DFT results

At the r2SCAN+D3(BJ) level, CdSnO2 (Pmm2) shows a computed smallest direct gap of 0.778 eV.